- modified-fluorite ruthenia: r2SCAN+rVV10 density of states within about 0.4 eV of the Fermi level 0.508 states/eV per atom